Calculated properties

| formula | symmetry | system | functional | semilocal ionisation energy [eV] | semilocal electron affinity [eV] |
|---|---|---|---|---|---|
| BiGaF8 | C2/m | (001) surface | r²SCAN+rVV10 | 10.98 | 7.63 |
| PbGa7O9F7 | P2 | (100) slab | r²SCAN+rVV10 | 8.18 | 6.09 |